First-principles data

CCHCHCHCCHC(ads) on Ru(10-11) / r2SCAN+rVV10//rev-vdW-DF2 (remark: the same calculation in rev-vdW-DF2 missed its lab check) / formation energy ΔEf with respect to gaseous CH4 and H2 5.97 eV